{"compound": "Ca3YAl8", "space_group": "P3m1, No. 156", "system": "neutral interstitial B, 36 atoms per supercell", "method": "HSE06", "density of states within about 0.4 eV of the Fermi level [states/eV per atom]": 0.394}
{"compound": "CoIn6", "space_group": "P4/mmm, No. 123", "system": "Pb substituting for In (site 2 of 3), substitution level 1/24", "method": "rVV10", "density of states within about 0.4 eV of the Fermi level [states/eV per atom]": 0.636}
{"compound": "La3Rh2In3", "space_group": "P-1, No. 2", "system": "neutral vacant In site (3-fold site), 32 atoms per supercell", "method": "vdW-DF2", "density of states within about 0.4 eV of the Fermi level [states/eV per atom]": 0.638}
{"compound": "Nb3Mo9Al4", "space_group": "P-4m2", "system": "neutral Mo vacancy (site 3 of 3), 32-atom cell", "method": "HSE06", "density of states within about 0.4 eV of the Fermi level [states/eV per atom]": 0.432}